Simulation summary

## Cd2La2CuAgP4 (Cm)
DFT-r2SCAN results
remark: doubtful
mean electron effective mass: 0.35 electron masses

## K3Ta2AsO9 (P-3m1)
BLYP results
mean electron effective mass: 0.49 electron masses

## K2NbAsO6 (Fm-3m)
DFT-PBEsol results
mean electron effective mass: 0.35 electron masses

## Ba2TlO3Br (P4/nmm)
GAM results
mean electron effective mass: 0.28 electron masses

## RbLiCd3O4 (Cm)
TASK results
mean electron effective mass: 0.33 electron masses

## ordered ZnSe0.25Te0.75 (R3m)
TASK results
mean electron effective mass: 0.19 electron masses

## Sn3SSe5 (R3)
rVV10 results
remark: doubtful: the gap is so narrow that the bands may be inverted
mean electron effective mass: 0.27 electron masses

## BeZnPbTe3 (Cc)
SCAN+rVV10 results
mean electron effective mass: 0.36 electron masses

## ordered ZnSe0.5Te0.5 (P3m1)
SG4 results
mean electron effective mass: 0.09 electron masses

## Ca2ThTeS3 (Amm2)
HLE17 results
mean electron effective mass: 2.95 electron masses

## Sr4SnGeO8 (C2/m)
SG4 results
mean electron effective mass: 0.37 electron masses

## BaVBiO6 (P312)
DFT-PBEsol results
mean electron effective mass: 0.50 electron masses

## Sc2In2Se5S (Cm)
r2SCAN+D3(BJ) results
mean electron effective mass: 0.21 electron masses

## BaBeSbH (P3m1)
r2SCAN+D4 results
mean electron effective mass: 0.68 electron masses

## Rb2TeO4 (I4/mmm)
DFT (LDA) results
mean electron effective mass: 0.63 electron masses

## CdGeO3 (R-3c)
DFT-PBEsol results
mean electron effective mass: 0.18 electron masses

## Al5P3AsSb (R3m)
DFT-HSE06 results
mean electron effective mass: 0.33 electron masses

## Al4PAs3 (Amm2)
WC results
mean electron effective mass: 0.30 electron masses

## Ag4Zn2SnGeS8 (P1)
BEEF-vdW results
mean electron effective mass: 0.15 electron masses

## CsMg4Bi3 (P4/mmm)
DFT (LDA) results
mean electron effective mass: 0.30 electron masses

## Ga3AlSbAs3 (Amm2)
DFT-PBEsol results
remark: doubtful: the gap is so narrow that the bands may be inverted
mean electron effective mass: 0.04 electron masses

## Al2S2Te (C2/m)
HLE17 results
mean electron effective mass: 0.81 electron masses

## Gd3CuAg2O6 (C2/m)
DFT-HSE06 results
mean electron effective mass: 0.60 electron masses

## HgSb2S2Cl2 (C2/m)
DFT-PBEsol results
mean electron effective mass: 0.21 electron masses